DFT results

Formula, System, Theory, Remark, "Zn 1s binding energy shift in the initial-state approximation, relative to the Zn mean in the pristine film [eV]", "Zn 1s BE shift (initial state only, same atom, defective minus pristine) [eV]"
amorphous In-Zn oxide (In:Zn = 1:2), "Zn atom (bonded to 4 O; 2.52 Å from the defect) at interstitial H (charge -1; as a hydroxyl; nearest metals Zn at 2.4 Å, Zn at 2.5 Å, In at 2.6 Å, In at 2.6 Å and In at 2.8 Å)", DFT-r2SCAN, "not checked against measurements; a learned potential made the glass; it may ionize in a larger cell; metals trap two of the electrons, and in HSE06 such forms are almost never as stable as charge +1; includes a lasting rearrangement of the glass; without the cell's charged background, about 0.2 eV higher per unit of positive charge; with the core hole its sign may differ", -0.09, -0.28
amorphous oxide with a metal composition of In:Ga:Zn = 1:1:4, "Zn atom (bonded to 3 O; 3.84 Å from the defect) at an O vacancy (charge +2; the missing O was bonded to 1 In, 1 Ga and 1 Zn; nearest metals In at 2.3 Å, Zn at 2.5 Å, Ga at 2.7 Å, In at 3.4 Å and In at 3.5 Å)", DFT-r2SCAN, "not checked against measurements; a learned potential made the glass; without the cell's charged background, about 0.2 eV higher per unit of positive charge; with the core hole its sign may differ", 0.70, -0.02